AcSn4 (Cmmm) by DFT-r2SCAN => magnetic moment 0.00 μB/atom